Computed values

r²SCAN predicts that orthorhombic NbRu4Al3 (Cmmm, No. 65) has an electronic density of states near the Fermi level (within about 0.4 eV) of 0.452 states/eV per atom and an energy relative to the P4/mmm ordering of 10.44 meV per atom.
RPA@r2SCAN predicts that rhombohedral ZrHgS2 (R-3m, No. 166) has an E_form of -1.34 eV per atom.
r²SCAN gives cubic GaS (Fm-3m, No. 225) a bulk modulus K of 78 GPa. Measurements on GaS (P63/mmc) find a bulk modulus of 37 GPa.
PET-MAD-S 1.6 (machine-learned potential) gives monoclinic Cs2Te5 (C2/m, No. 12) a frequency of the lowest Γ-point optical mode (negative values denote imaginary frequencies) of 35.79 1/cm.
MS1 predicts that rhombohedral Au2Pb5 (R-3m, No. 166) has a calculated bandgap of 0.00 eV.
PET-OMAD-S (machine-learned potential) gives orthorhombic HfZr5GaSb2 (Amm2, No. 38) (under biaxial strain of -2% in the (001) plane) a volume of 20.8 Å^3/atom.
r²SCAN predicts that BaLuAgS3 (Cmcm) (+0.5% biaxial strain in the (001) plane) has an a of 4.100 angstrom, a b lattice parameter of 13.76 angstrom, a c-axis lattice parameter of 10.20 angstrom, a theoretical density of 5.965 g/cm³, an avg. NN distance r_NN of 2.641 angstrom and a shortest Ag–neighbor distance in the first coordination shell of 2.481 angstrom.
PET-OMat-S (machine-learned potential) predicts that tetragonal Mn2Fe2PtNi3 (I4mm, No. 107) has a volume of 12.4 Å^3/atom.